DFT results

[r2SCAN] Ag7Co [Fm-3m], at the lattice parameters of CoPd7 (remark: doubtful): GH = 62.63 GPa, E_VRH = 171.2 GPa, elastic stiffness coefficient c11 = 257.6 GPa, elastic stiffness coefficient c12 = 193.1 GPa, elastic stiffness coefficient c44 = 97.42 GPa, polycrystalline Poisson's ratio ν (Hill average) = 0.367
[OFR2] CrIr3 [Pm-3m], +1.5% shear strain between [110] and [001]: magnetic moment = 0.31 μ_B/atom